formula  space group  case  functional  electron affinity (EA) [eV]
Al2Ge2O7(010) surface  No. 14  4.8 Å slab  LDA  4.9